crystal & symmetry & theory & lowest optical phonon frequency at Γ (imaginary shown as negative) [1/cm] \\
\hline
InNbF6 & Fm-3m & DFT-HSE06 & 16.67 \\